DFT results

At the binary-encounter-Bethe (BEB) theory on Hartree-Fock orbitals with an ωB97M-V threshold level, gaseous SbS (name: antimony monosulfide) (remark: not checked against measurements) shows a total ionisation cross section σ_ion for 50 eV electrons of 8.79 Å², a total ionisation cross section σ_ion for 70 eV electrons of 8.53 Å², a total ionisation cross section σ_ion for 100 eV electrons of 7.71 Å², a total ionisation cross section σ_ion for 200 eV electrons of 5.51 Å², a total ionisation cross section σ_ion for 500 eV electrons of 2.99 Å² and a total ionisation cross section σ_ion for 1000 eV electrons of 1.75 Å².
At the r²SCAN level, an O atom (bonded to 1 Ga and 2 Zn; 3.06 Å from the defect) at an O vacancy (charge 0; the missing O was bonded to 1 Ga and 2 Zn; nearest metals Ga at 1.6 Å, Zn at 1.7 Å, Zn at 2.4 Å, Zn at 2.8 Å and Zn at 2.8 Å) in amorphous Ga-Zn oxide (Ga:Zn = 1:5) (remark: such values missed their lab check; a learned potential made the glass; the sign means little, as η is near 1) shows a ¹⁷O C_Q of -3.37 MHz and an asymmetry parameter of the nuclear quadrupole interaction of 0.99.
At the LAK on r2SCAN geometries level, an O atom (bonded to 1 In, 1 Ga and 1 Zn; to 2 In, 1 Ga and 1 Zn without the defect; 2.60 Å from the defect) at an O vacancy holding two H (charge +2; as one H on metal and a hydroxyl; the missing O was bonded to 2 In and 1 Ga; nearest metals Ga at 1.7 Å, In at 2.1 Å, Zn at 3.2 Å, In at 3.3 Å and Zn at 3.4 Å) in a-InGaZnO (In:Ga:Zn = 5:1:6) (remark: such values missed their lab check; a learned potential made the glass) shows a ¹⁷O C_Q of 4.15 MHz.
According to RPBE + harmonic transition-state theory on rescaled rev-vdW-DF2 geometries and vibrations, outward carbon transport at the (110)-oriented rhodium surface (1.6 C atoms/nm², from its most stable site 2.15 to 4.3 Å deep to that up to 2.15 Å deep) has a base-10 logarithm of the rate constant in s⁻¹ at 200 °C of -2.9, a base-10 logarithm of the rate constant in s⁻¹ at 300 °C of -0.1 and a base-10 logarithm of the rate constant in s⁻¹ at 400 °C of 1.8.
At the RPBE-D3//r2SCAN+rVV10 level, HfCl4(ads) on bare β-phase Si3N4(10-10) (coverage 0.76 per nm², reacted: split into HfCl2 (on N and Si) and 2 × Cl (on Si), 2 Hf-Cl bonds opened) (remark: not checked against measurements; other products may be lower) shows a reactive adsorption energy relative to the gas-phase molecule (negative = exothermic) of -5.91 eV.
At the r²SCAN level, substitutional rhodium on an tungsten site in a-W50Si20N30 (mean over sites) (remark: a learned potential made the glass) shows a Bader effective charge of Rh, positive for electron loss of -0.26 e, an atomic volume of Rh from Bader analysis of 16.2 Å³, an atomic magnetic moment of Rh of 0.0 Bohr magnetons and a separation of the rhodium atom from its closest neighbor of 2.04 Å.
According to ωB97M-V//ωB97X-D3(BJ), the gas-phase dissociation CF3CO⁻ → CF3C + O⁻ (parent molecule: trifluoroacetyl radical) (remark: not checked against measurements) has a ΔE_diss(0 K) of 8.19 eV.
At the r²SCAN level, antipolar orthorhombic (Pbca) ZrO2 with Gd on 3.12% of the cation sites, Sc on 3.12% of the cation sites and compensating vacancies on 1.56% of the O sites (stress-free, one quasi-random Zr30GdScO63 cell) (remark: not checked against measurements; 4f levels left out) shows a calculated Eg (counting any defect levels) of 3.88 eV.
According to ωB97X-D3(BJ), gaseous BMe2Et (name: ethyldimethylborane) has a Hirshfeld charge q(B) of 0.20 e, a Hirshfeld partial charge on each Me ligand of -0.07 e and a Hirshfeld charge of the ethyl ligand of -0.06 e.
According to harmonic transition-state theory on r2SCAN+rVV10//rev-vdW-DF2, cyclo[C(CHC)CCHCHCH]* → cyclo[C(CHC)CCCHCH]* + H* on Ir(111) (remark: the same calculation in rev-vdW-DF2 missed its lab check on barriers) has a lg(k_fwd/s⁻¹) at 200 °C of 3.0, a lg(k_fwd/s⁻¹) at 300 °C of 5.0, a lg(k_fwd/s⁻¹) at 400 °C of 6.4 and a log10 of the reverse rate constant in s⁻¹ at 300 °C, per site at unit coverages of 7.6.
At the r²SCAN level, zinc blende AlN with In on 8.33% of the cation sites (stress-free, one quasi-random Al44In4N48 cell) (remark: not checked against measurements) shows a ΔE vs. wurtzite (B4) of 50.2 meV per formula unit.
At the PBE0-D3(BJ) on r2SCAN+rVV10 geometries level, one Cl2 molecule in organosilicate glass (SiCOH) with two methyl groups to three Si (modelled as Si27C18O45H54) (at one cell's bottleneck, centred 1.84 Å from the nearest atom of the undisturbed glass, closest contact Cl to H 2.53 Å) (remark: not checked against measurements; the glass is a bond-switching model; for the intact gas, which may also react with the glass; a lower path may be missing) shows a permeation barrier (highest point on the lowest-barrier path through the glass, relative to the free gas) of 0.40 eV and a percolation barrier for diffusion through the glass, measured from the deepest site of 0.82 eV.
According to r2SCAN with half a core hole, an O atom (neighbours Ga at 1.82 Å (which has 4 O), Zn at 1.99 Å (4 O), In at 2.06 Å (5 O)) in a-InGaZnO (In:Ga:Zn = 2:1:2) (defect-free, quenched sample 1, 1 eV broadening, energy scale calibrated to ZnO's measured peak) (remark: not checked against measurements; a learned potential made the glass) has an O K-edge absorption cross section at the 1st of 3 peaks of 1.02 Mb, an oxygen K-edge photoabsorption cross section at peak 2 of 3 of 1.28 Mb and an oxygen K-edge X-ray absorption cross section at peak 3 of 3 of 0.64 Mb.
According to ωB97M-V/SMD//B3LYP-D4, the Ge–H bond-breaking reaction of Ge(OH)3-H with water in the aqueous phase (3 further explicit waters, in pure water, associative path) (remark: this method missed its lab check; the change with temperature is unreliable; ωB97M-V's barriers for Ge and SiGe are far above those from measured etch rates) has an overall free-energy barrier ΔG‡ (80 °C, largest climb from the reactants or any earlier minimum) of 154.6 kJ/mol, a log10 of the Eyring rate constant per bond (s⁻¹) in pure water at 80 °C of -10.0, an overall free-energy barrier ΔG‡ (160 °C, largest climb from the reactants or any earlier minimum) of 168.2 kJ/mol and a log10 of the Eyring rate constant per bond (s⁻¹) in pure water at 160 °C of -7.3.
At the HSE06 on r2SCAN geometries level, an In atom (neighbours O at 2.08, 2.10, 2.11, 2.11 and 2.32 Å; nearest metal Ga at 3.02 Å; 2.17 Å from the defect) at an O vacancy (charge +1; the missing O was bonded to 4 In; nearest metals In at 2.2 Å, In at 2.3 Å, In at 2.3 Å, Ga at 3.3 Å and Ga at 3.6 Å) in a-In-Ga-O (cation ratio In:Ga = 1:2) (remark: a learned potential made the glass; it may ionize in a larger cell; this form is never the stable one in HSE06) shows an integrated s spin density within the atom's PAW sphere of 0.014 electrons, a p component of the local spin magnetization in the PAW sphere of 0.003 electrons and an atomic d spin population ρd within the PAW radius of 0.001 electrons.
According to LAK on r2SCAN geometries, an O atom (bonded to 2 In and 1 Zn; 3.17 Å from the defect) at an O vacancy (charge 0; the missing O was bonded to 1 In, 1 Ga and 1 Zn; nearest metals Zn at 1.6 Å, Ga at 1.9 Å, In at 1.9 Å, Ga at 2.6 Å and Ga at 3.0 Å) in amorphous InGaZnO4 (remark: such values missed their lab check; a learned potential made the glass) has a ¹⁷O C_Q of 5.31 MHz.